Simulation summary

## LuSc<sub>3</sub>H<sub>4</sub>O<sub>4</sub>Se<sub>4</sub> (space group Cm, no. 8)
HSE06 hybrid DFT results
mixing enthalpy with respect to P21/m LuHOSe and P21/m ScHOSe: 4.226 meV atom⁻¹

## PdAg (space group P-6m2), (11-20) surface, 4.2 Å film
HSE06 hybrid DFT results
work function: 4.20 eV

## Ca<sub>2</sub>VMnO<sub>7</sub> (space group Cm, no. 8), neutral O-site vacancy (site 5 of 5), calculated in a cell of 33 atoms
OFR2 results
net spin magnetization integrated over the cell: 8 Bohr magnetons
highest spin magnetic moment among all atomic sites: 2.541 Bohr magnetons

## BaNb<sub>4</sub>O<sub>6</sub> (space group Cmmm, no. 65), Cl atom occupying an O lattice site (4-fold site), 1/18 substitution
DFT (PBEsol) results
electronic DOS in a window of about ±0.4 eV centered on the Fermi energy: 0.320 states/eV per atom

## Na<sub>3</sub>AlAs<sub>2</sub> (space group Ibam, no. 72), P atom occupying an As lattice site, 1/16 substitution
HSE06 hybrid DFT results
calculated widest band gap in the vicinity of the Fermi level: 1.657 eV
calculated E<sub>gap</sub> (HOMO-LUMO): 1.657 eV

## In<sub>5</sub>CN<sub>4</sub> (space group I4/m, no. 87)
r2SCAN meta-GGA results
V/N: 12.9 Å³ per atom

## InAl<sub>6</sub>P<sub>4</sub>As<sub>3</sub> (space group R3m, no. 160), neutral In-on-Al antisite (site 3 of 6), 42 atoms per supercell, pure elements as reference
HSE06 hybrid DFT results
E<sub>form</sub>: 0.66 eV

## (100)-oriented ThCr2Si2-type Fe2TbGe2 surface, 5.9-Å-thick slab
HSEsol results
calculated band gap: 0.00 eV

## Ru<sub>9</sub>Ir (space group P-6m2, no. 187), Au atom occupying a Ru lattice site (site 3 of 5), with 11.1% gold
DFT (PBEsol) results
remark: doubtful: the average over energy may be far from the value at the Fermi level itself, and can even change the other way
electronic DOS in a window of about ±0.4 eV centered on the Fermi energy: 0.833 states/eV per atom

## Ti<sub>4</sub>FeZn (space group P4/mmm, no. 123), neutral Fe-site vacancy, calculated in a cell of 24 atoms
r2SCAN+rVV10 results
electronic DOS in a window of about ±0.4 eV centered on the Fermi energy: 0.784 states/eV per atom

## Pb2Sn2S2TeSe (space group C2/m)
HSE06 hybrid DFT results
remark: doubtful: the cells may differ in a second way, such as a distortion that only some of them made, so their differences needn't come from the stated change
calculated band gap: 0.27 eV

## YTeO (space group Cmce, no. 64)
HSE06 hybrid DFT results
remark: doubtful: it includes the strain energy of another functional's geometry
formation energy from the elements: -2.42 eV/atom